DFT results

At the DFT-PBEsol level, LaPb2S3 in No. 164 shows a density of states within about 0.2 eV of the Fermi level of 0.613 states/eV per atom, an elastic constant C11 of 61.49 GPa, an elastic constant C12 of 52.06 GPa, an elastic constant C13 of 42.28 GPa, an elastic constant C33 of 49.08 GPa and an elastic constant C44 of 25.10 GPa.

At the DFT-PBEsol level, VNbTa in No. 74 shows a longitudinal speed of sound in a polycrystal of 5.051 km/s, a transverse speed of sound in a polycrystal of 2.332 km/s and an elastic Debye temperature of 308.1 K.

According to DFT-r2SCAN, Cs2Ag2ZrS4 in C222 has a static dielectric constant of 8.6.

At the PBEsol+D3(BJ) level, PbSn7 in No. 215 shows a density of states within about 0.4 eV of the Fermi level of 0.125 states/eV per atom.